First-principles data

- trigonal TlHgFeF<sub>6</sub> (P-31c, No. 163): r2SCAN+U principal component of the electric field gradient at the thallium site -1.47 ×10²¹ V/m², Tl-site field-gradient asymmetry parameter 0.01, principal component of the electric field gradient at the iron site 0.96 ×10²¹ V/m², Fe-site field-gradient asymmetry parameter 0.00, principal component of the electric field gradient at the fluorine site -6.42 ×10²¹ V/m², F-site field-gradient asymmetry parameter 0.77